- amorphous InGaZnO4 quenched at 3 K/ps, O atom (neighbours Ga at 1.99 Å (which has 5 O), Ga at 2.15 Å (6 O), In at 2.22 Å (6 O), In at 2.28 Å (5 O); 2.72 Å from the defect) at an O vacancy (charge +1; the missing O was bonded to 3 In and 1 Zn; nearest metals In at 2.1 Å, Zn at 2.2 Å, In at 2.6 Å, In at 3.1 Å and In at 3.3 Å): r2SCAN (remark: a learned potential made the glass; it may ionize in a larger cell; this form is never the stable one in HSE06) atomic s spin population ρ_s in the PAW sphere 0.006 electrons, p spin population ρ_p inside the atom's PAW sphere 0.024 electrons
- non-crystalline In–Ga–Zn oxide with [In]:[Ga]:[Zn] = 2:1:3, In atom (neighbours O at 2.04, 2.11, 2.12, 2.15 and 2.26 Å; nearest metal Ga at 2.93 Å; 4.78 Å from the defect) at an O vacancy (charge +1; the missing O was bonded to 2 In and 1 Zn; nearest metals In at 2.1 Å, In at 2.3 Å, Zn at 2.3 Å, In at 3.0 Å and In at 3.2 Å): LAK on r²SCAN geometries (remark: a learned potential made the glass; this form is never the stable one in HSE06) atomic s spin population ρ_s in the PAW sphere 0.004 electrons, p spin population ρ_p inside the atom's PAW sphere 0.003 electrons, d spin density integrated over the atom's PAW sphere 0.001 electrons